First-principles data

Q: What does HSE06 give for an O atom (bonded to 2 Ga at 1.87 to 1.94 Å and 2 Zn at 2.09 to 2.21 Å; 5.1 Å into the amorphous InGaZn4O7 from the interface) in a stack of amorphous InGaZn$_{4}$O$_{7}$ capped with amorphous HfO$_{2}$ (remark: one small model of the interface)?
A: The ground-state IAO charge of O is -0.97 e.

Q: What does rev-vdW-DF2 give for cyclo[C(CHCH$_{3}$)CHCHCHCH]* -> cyclo[C(CHCH$_{3}$)CCHCHCH]* + H* on Si-terminated NiSi$_{2}$(111) (remark: not checked against measurements)?
A: The ΔE$_{rxn}$ (species adsorbed separately) is 0.54 eV.

Task: estimate the r2SCAN-D4//PBE0-D3(BJ) result for the gas-phase reaction SiF3(OtBu) → SiF3 + OtBu (remark: not checked against measurements).
Answer: enthalpy of bond dissociation at 298 K 502.3 kJ mol⁻¹

Q: What does PBEsol ΔSCF on r2SCAN+rVV10 geometries give for a C atom (bonded to 3 H and C; one of 2 alike) of intact adsorbed iPrOH on clean m-ZrO$_{2}$($\bar{1}$11) (adsorbate coverage of 0.75 per nm²) (remark: its lab check passed, but had no case like this)?
A: The carbon 1s ionisation energy referred to the adsorbate-free surface's vacuum level after calibration against a single measured line is 290.26 eV.

Task: estimate the rev-vdW-DF2//r2SCAN+rVV10 result for the reaction NH2* + nPrCOOH → C4H7O2* + NH3 (nPrCOOH = butanoic acid) on non-crystalline Si$_{3}$N$_{4}$ with 4.3 surface NH$_{2}$ and 4.3 surface NH per square nanometer (1.16 nm² periodic slab model) (remark: r2SCAN+rVV10 missed its lab check on barriers; its edge-sharing tetrahedra may be unusually reactive; one patch of a glass that a learned potential made; the slab has a lower form).
Answer: activation barrier from the adsorbed state 0.90 eV and E$_{TS}$ relative to the separated reactants -0.13 eV

Task: estimate the optB88-vdW//rev-vdW-DF2 result for the reaction Pt(MeCp)* + H* → Pt* + MeCpH* on Si-terminated PtSi(011) (axes b < a < c) (MeCpH: 1-methylcyclopentadiene) (remark: the same calculation in rev-vdW-DF2 missed its lab check; the saddle is only one stage's, and another may be higher; DFT didn't follow the whole path; the saddle is mainly another motion than the bond's breaking).
Answer: activation barrier with respect to the separately adsorbed reactants 1.60 eV

Q: What does a collision-limit estimate on PBE0-D3(BJ) give for the gas-phase reaction Zr(OMe)4(thf) → Zr(OMe)4 + THF (thf: tetrahydrofuran) (remark: not checked against measurements; at the collision or kT/h limit)?
A: The maximum possible log10 k∞ at 200 °C, k∞ in s⁻¹ is 13.0.

Task: estimate the ωB97M-V/SMD//B3LYP-D4 result for the second intermediate in the aqueous cleavage of the Si-O bond of Si(OH)3-OSiH3 (a cluster model of SiO2) by water (6 further explicit waters, in pure water, associative path; at this point: adduct).
Answer: Si–O(leaving group) Wiberg bond index 0.33, net atomic charge of the silicon centre from intrinsic atomic orbitals 1.88 e and IAO-derived partial atomic charge on the O being displaced -0.85 e

Q: What does ωB97X-D3(BJ) give for the transition state of the gas-phase reaction Ru(tmm)(CO)2 + HOSiH2OSiH2OH → RuH(OSiH2OSiH2OH)(tmm)(CO)2 (triplet path; second reactant: a molecular model of a pair of neighbouring silanols; surface modeled: silica; tmm: trimethylenemethane)?
A: The breaking H–O bond length is 1.48 Å, the Mayer bond order of the breaking H–O bond is 0.25, the r(Ru–H) for the bond being formed is 1.65 Å, the Mayer bond order of the forming Ru-H bond is 0.61, the r(Ru–O) for the bond being formed is 2.12 Å and the Mayer bond order of the forming Ru-O bond is 0.38.

Task: estimate the CCSD(T) with measured sublimation enthalpies result for the reaction Ir(CH2CHCH2)3(g) + 21/2 O2(g) → Ir(s) + 9 CO2(g) + 9/2 H2(g) + 3 H2O(g).
Answer: ΔH_298K for the reaction -46.86 eV

Q: What does rev-vdW-DF2 give for TaNBr$_{3}$ adsorbed on the N-terminated (10$\bar{1}$1) surface of ε-TaN?
A: The nearest-neighbour Ta_ads–N_surf distance is 2.02 Å, the nearest-neighbour distance from adsorbate Ta to surface Ta is 2.93 Å, the nearest-neighbour Br_ads–Ta_surf distance is 2.69 Å, the nearest-neighbour N_ads–Ta_surf distance is 2.10 Å, the longest Ta-Br bond length in the adsorbate is 2.84 Å and the Ta–N bond distance in the adsorbate is 1.85 Å.

Task: estimate the r2SCAN ΔSCF result for an O atom (neighbours Ga at 1.88 Å (which has 4 O), In at 2.12 Å (5 O), In at 2.27 Å (6 O), In at 2.51 Å (5 O); 2.84 Å from the defect) at an O vacancy holding one H (charge +1; as H on metal; the missing O was bonded to 3 In and 1 Ga; nearest metals In at 2.0 Å, Ga at 2.0 Å, In at 2.7 Å, In at 3.3 Å and Ga at 3.6 Å) in amorphous phase of In-Ga-Zn-O with 2:1:1 cation stoichiometry (remark: not checked against measurements; a learned potential made the glass; without the cell's charged background, about 0.2 eV higher per unit of positive charge).
Answer: O 1s BE shift vs. mean O BE of the defect-free film 0.54 eV